Calculated properties

Within PBEsol, a Pb dopant on a Mo site (next to 4 Mo and 4 W) in W-Mo compound WMo2 (C2/m) (6.25% Pb-doped) is found to have a density of states within about 0.4 eV of the Fermi energy of 0.576 states/eV per atom.

A K dopant on a Sr site in SrCeO3 (strontium cerium oxide) (P3m1) (substitution level 1/6) was studied in HSE06+D3(BJ) (remark: doubtful), where its net magnetic moment of the simulation cell (spin only) equals 1 μB.

A (010) slab of Zn3STe2 (Cm) (12.6-Å-thick slab) was studied in PBEsol, where its calculated energy gap equals 1.37 eV.

Within rev-vdW-DF2, an ultrathin sheet of BiSbSeTe2 (R3m) (1L nanosheet) (remark: doubtful) is found to have a VBM depth below vacuum of 5.34 eV.

Within PBE, a (10-10) slab of Co-Fe compound CoFe (R-3m) (5.0-Å-thick slab) (remark: doubtful: it includes the strain energy of another functional's geometry) is found to have a surface energy γ of 2.77 J m⁻².

Within r2SCAN+D3(BJ), rutile SnO2 (P42/mnm) is found to have a formation energy of -1.93 eV/atom. When it is measured, the formation enthalpy is -581 kJ/mol (tetragonal, 293 K).

Al3InGa2P3As3 (Cm) was studied in revPBE+D3(BJ), where its mixing energy relative to AlGaPAs and AlInPAs in the R3m structure equals -3.596 meV atom⁻¹.

A (001) slab of rock-salt scandium(III) nitride (6.8-Å-thick slab) was studied in PBE, where its VBM depth below vacuum equals 3.50 eV.

The (0001) surface of hexagonal Na3Bi (P63/mmc) (4.8 Å film) was studied in r²SCAN, where its surface energy γ equals 0.29 J m⁻².

A (010) slab of zirconium titanium niobium nitride (ZrTiNb2N4) (C2/m) (7.8-Å-thick slab) was studied in PBE, where its density of states within about 0.2 eV of the Fermi energy equals 0.574 states/eV per atom.

A (111) slab of antifluorite diberyllium boride (Fm-3m) (7.9-Å-thick slab) was studied in r2SCAN+D3(BJ) (remark: doubtful: it includes the strain energy of another functional's geometry), where its surface energy γ equals 2.04 J m⁻².

Within LDA, a (001) slab of NaCl-type potassium iodide (14.0-Å-thick slab) is found to have a calculated lowest direct bandgap of 3.802 eV. Experimentally, bulk KI (rocksalt, Fm-3m) has a band gap of 6.3 eV (80 K, direct, Γ15(3/2)-Γ1 interband threshold, optical absorption).

Within PBEsol, a neutral missing Zr atom (4-fold site) in hafnium zirconium titanium oxide (HfZr2TiO8) (I-4) (24-atom supercell) is found to have a mean outward relaxation of the nearest neighbours around the defect of 0.438 Å and a maximum atomic displacement in the host lattice of 1.254 Å.

Within PET-OMat-S (machine-learned potential), HgZnK8P2As2 (Pm) is found to have a volume of 37.1 Å³ per atom.

VAuZn2 (P4/mmm) was studied in PBE, where its density of states within about 0.2 eV of the Fermi energy equals 0.590 states/eV per atom and its mean carrier speed at the Fermi energy equals 4.060 10⁵ m/s.

Within r²SCAN, a Si dopant on a Ga site in Y-Ti-Ga compound YTi2Ga4 (I4/mmm) (6.25% Si-doped) is found to have a lattice constant a of 6.688 Å, a c-axis lattice parameter of 5.467 Å, an average distance from the impurity site to the 9 nearest atoms of 2.774 Å and a change in cell volume per atom of -0.572 %.

A neutral missing O atom (next to 4 Cu) in silver copper oxide (Ag3Cu5O4) (Cm) (24-atom supercell) was studied in HSE06, where its calculated largest spacing between adjacent energy levels near the Fermi level equals 1.568 eV and its calculated energy gap between occupied and unoccupied states equals 1.568 eV.

Within PBE, a (11-20) slab of Li3As (trilithium arsenide) (P6/mmm) (11.3-Å-thick slab) is found to have an average nearest-neighbour interatomic distance of 2.467 Å, an extent of the slab's atomic coordinates along the surface normal of 9.223 Å and a shortest interatomic distance of 2.401 Å.

Within LDA, an ultrathin sheet of GeSb2S2Te2 (R3m) (1L nanosheet) is found to have a formation energy of -0.12 eV/atom.

Within SevenNet-l3i5 (machine-learned potential), a (001) slab of NiAsSe (P2_13) (8.8-Å-thick slab) is found to have a surface energy γ of 0.40 J m⁻².

A Zn dopant on a B site in calcite-type aluminium orthoborate (substitution level 1/8) was studied in WC, where its calculated largest spacing between adjacent energy levels near the Fermi level equals 5.330 eV and its calculated energy gap between occupied and unoccupied states equals 0.000 eV.

A Sb dopant on a Se site (site 1 of 3) in MoW3S5Se3 (P3m1) (substitution level 1/9) was studied in LDA (remark: doubtful: it includes the strain energy of another functional's geometry), where its substitutional energy equals 2.18 eV.

A neutral missing Mg atom (site 1 of 3) in magnesium tin oxide (MgSnO2) (Pm) (24-atom supercell, referenced to the pure elements) was studied in vdW-DF (remark: doubtful: it includes the strain energy of another functional's geometry), where its formation enthalpy equals 4.03 eV.

In4TeSe2S (Pm) was studied in PBEsol+D3(BJ), where its hole effective mass m_h* harmonically averaged over directions equals 0.141 m_e.